First-principles data

## bare Pt(111), one impact of a neutral 6.8 eV Xe atom, incident at 30° from the normal, on a line that passes 1.76 Å from Pt at the top and 1.02 Å from Pt at the top, slab at 0 K, depths below the host's highest atom, negative above it
r²SCAN molecular dynamics results
remark: one trajectory, not a mean
distance from the projectile to the nearest atom at 1.3 fs: 4.44 angstrom
distance from the projectile to the nearest atom at 24 fs: 3.79 angstrom
distance from the projectile to the nearest atom at 44.4 fs: 3.22 angstrom
distance from the projectile to the nearest atom at 64.9 fs: 2.70 angstrom
distance from the projectile to the nearest atom at 86.5 fs: 2.28 angstrom
distance from the projectile to the nearest atom at 96.5 fs: 2.23 angstrom

## clean (111)-oriented copper surface, one impact of a neutral 15 eV Ar atom, incidence ⊥ surface, two top-layer Cu atoms 0.71 and 1.90 Å off the incident axis, slab T = 0 K, depth from the top host atom (+ below, − above)
r²SCAN molecular dynamics results
remark: one trajectory, not a mean
distance from the projectile to the nearest atom at 53 fs: 2.04 angstrom
distance from the projectile to the nearest atom at 70.6 fs: 2.38 angstrom
distance from the projectile to the nearest atom at 86.8 fs: 2.91 angstrom
distance from the projectile to the nearest atom at 102.3 fs: 3.43 angstrom
distance from the projectile to the nearest atom at 117.5 fs: 3.76 angstrom
distance from the projectile to the nearest atom at 132.7 fs: 4.17 angstrom

## clean (100)-oriented tungsten surface, one impact of a neutral 15 eV He atom, θ = 0° from the surface normal, impact parameter b = 0.42 Å (W, top layer) and 1.76 Å (W, depth 1.5 Å), T_slab = 0 K, depth = 0 at the topmost host atom, negative above
r²SCAN molecular dynamics results
remark: one trajectory, not a mean
distance from the projectile to the nearest atom at 0.5 fs: 3.50 angstrom
distance from the projectile to the nearest atom at 2.9 fs: 2.85 angstrom
distance from the projectile to the nearest atom at 5.3 fs: 2.21 angstrom
distance from the projectile to the nearest atom at 7.8 fs: 1.58 angstrom
distance from the projectile to the nearest atom at 10.5 fs: 1.12 angstrom
distance from the projectile to the nearest atom at 11.9 fs: 1.23 angstrom

## (0001) surface of graphite, one impact of a neutral 14 eV Ar atom, 60° off-normal incidence, aimed along a line 1.79 Å from one top-layer C atom and 1.37 Å from another, substrate temperature 0 K, depths relative to the highest substrate atom, negative above it
r²SCAN molecular dynamics results
remark: one trajectory, not a mean
distance from the projectile to the nearest atom at 1.3 fs: 3.46 angstrom
distance from the projectile to the nearest atom at 9.2 fs: 3.10 angstrom
distance from the projectile to the nearest atom at 17.1 fs: 2.86 angstrom
distance from the projectile to the nearest atom at 25.1 fs: 2.63 angstrom
distance from the projectile to the nearest atom at 33.3 fs: 2.36 angstrom
distance from the projectile to the nearest atom at 42 fs: 2.18 angstrom